Simulation summary

Within PBE+U, orthorhombic NiAg₂Si₂O₆ (No. 43) is found to have a largest spin moment on one atom of 1.800 μB. rhombohedral CrNaSe₂ (No. 166) (-1.5% [11̄00] uniaxial strain) was studied in LDA, where its largest spin moment on one atom equals 3.301 μB. In the lab, unstrained CrNaSe2 (R-3m) shows an ordered moment of 2.36 μB (for Cr, powder neutron diffraction).